Simulation summary

gaseous IrCp(C2H4)2, name: (cyclopentadienyl)bis(ethylene)iridium
functional: ωB97X-D3(BJ)
Ir Hirshfeld charge: 0.20 e
total Hirshfeld charge of the cyclopentadienyl group: 0.03 e
least positive Hirshfeld charge on one ethylene ligand: -0.12 e
most positive Hirshfeld charge on one ethylene ligand: -0.11 e

gaseous IrOCl, name: chlorooxoiridium
functional: ωB97X-D3(BJ)
Ir Hirshfeld charge: 0.23 e
O Hirshfeld charge: -0.15 e
Cl Hirshfeld charge: -0.07 e